First-principles data

When antipolar orthorhombic (Pbca) HfO2 with Ti on 12.5% of the cation sites (clamped to the polar phase's (111) plane at 0% biaxial strain, in its own lowest orientation, one quasi-random Hf28Ti4O64 cell) is calculated with r2SCAN+rVV10 (remark: not checked against measurements), the shortest edge of the pseudocubic cell is 4.958 Å, the middle edge of the pseudocubic cell is 5.018 Å and the longest edge of the pseudocubic cell is 5.199 Å.
When SiH2Cl2* dissociation into SiH2Cl* and Cl* on Si-terminated Mo3Si(110) with 7.4 preadsorbed Br atoms per nm² (1.35 nm² of surface per periodic cell) is calculated with harmonic transition-state theory on r2SCAN+rVV10//rev-vdW-DF2 (remark: the same calculation in rev-vdW-DF2 missed its lab check on clean surfaces' barriers), the log10 of the forward rate constant in s⁻¹ (200 °C) is -13.7, the log10 of the forward rate constant in s⁻¹ (300 °C) is -9.4, the log10 of the forward rate constant in s⁻¹ (400 °C) is -6.4, the log10 of the backward rate constant in s⁻¹ (300 °C, per site at unit coverages) is 3.2 and the log10 of the reaction probability per collision from the gas (300 °C, if the layer doesn't block it) is -22.7.
When SiH3Cl* dissociation into SiH3* and Cl* on Si-terminated NbSi2(10-12) with 6.5 preadsorbed Br atoms per nm² (1.53 nm² of surface per periodic cell) is calculated with r2SCAN+rVV10//rev-vdW-DF2 (remark: the same calculation in rev-vdW-DF2 missed its lab check on clean surfaces' barriers; the surface itself rearranges; only an estimate, as no saddle converged), the activation barrier from the adsorbed reactant is 1.10 eV, the reverse activation barrier from the separately adsorbed products is 0.91 eV and the energy of the transition state relative to the gas-phase reactant is 0.79 eV.
We ran PBEsol ΔSCF on HSE06 geometries on an O atom (bonded to 3 Si at 1.77 to 1.87 Å; 0.7 Å from the defect's centre; 3.2 Å into the amorphous Si2N2O from the interface) at an N vacancy (charge +1; 2.7 Å into the amorphous Si2N2O from the interface) in a stack of Si2N2O on Si(001) (remark: atoms' shifts narrowly missed their lab check; one small model of the interface; atoms move off their sites) and found that its core-level O 1s binding-energy shift (relative to the mean line inside the amorphous Si2N2O without the defect) is 1.85 eV, its initial-state part of the O 1s shift (relative to the mean line inside the amorphous Si2N2O without the defect) is 2.42 eV and its final-state (screening) part of the O 1s shift (relative to the mean line inside the amorphous Si2N2O without the defect) is -0.57 eV.
We ran PBEsol at r2SCAN's lattice on the point defect H(i) in zinc-blende ZnS in F-43m, cubic (charge -1, C2v symmetry, local vibrational mode: the 3rd highest of 3, a bend or wag of H across its bonds to Zn and Zn) and found that its harmonic wavenumber (64-site cell, one k-point) is 789 cm-1.
When the point defect Ni(La) in A-La2O3 (charge -1, spin 1, about C3v symmetry, nucleus: O with 1 Ni at 2.03 Å and 3 La at 2.41 to 2.48 Å, 2.03 Å from the atom with the most spin, mean of 3 alike) is calculated with r2SCAN on HSE06 geometries (remark: in a test radical the isotropic part was over 25% off the all-electron value), the isotropic ¹⁷O hyperfine coupling a is -10.5 MHz and the axial ¹⁷O hyperfine coupling b (A∥ = a + 2b) is -2.72 MHz.
When the reaction Co(acac)2* → Co(CH3C(O)CHC(CH2)O)(acac)* + H* on Si-terminated CoSi2(111) precovered with 4.0 CH3 per nm² (1.49 nm² cell, acac: acetylacetonate) is calculated with optB88-vdW//rev-vdW-DF2 (remark: the same calculation in rev-vdW-DF2 missed its lab check on clean surfaces' barriers; the surface itself rearranges), the activation barrier from the adsorbed reactant is 0.49 eV and the energy of the transition state relative to the gas-phase reactant is -1.03 eV.
We ran harmonic transition-state theory on rev-vdW-DF2 on the elementary step Ir(CH2CHCH2)(CO)3* → Ir(CO)3* + CH2CHCH2* over Ir(211) in the presence of 7.7 preadsorbed NH species per nm² (1.82 nm² of surface per periodic cell) (remark: this method missed its lab check on clean surfaces' barriers; the barrier may be far too high, as the path may not begin at the reactant's lowest pose; may be too fast, as any rise to the separated fragments isn't counted) and found that its log10 of the reaction probability per collision from the gas (300 °C, if the layer doesn't block it) is 0.0.